optB88-vdW gives CaAl2Te4 in R-3m a density of 4.29 g/cm³ and an energy above competing phases of 64 meV/atom.
r²SCAN gives Ca2MgMoO6 in R3 a density of 4.24 g/cm³, an energy above competing phases of 23 meV/atom and a cohesive energy of 5.72 eV/atom.
r²SCANh gives NaBa31Ti7PN32 in P1 a density of 5.63 g/cm³ and an energy above competing phases of 55 meV/atom.
r²SCAN predicts that Pd2AuHg in P4/mmm has a density of 15.04 g/cm³, a cohesive energy of 3.21 eV/atom and a states at Fermi level of 0.228 per eV per atom.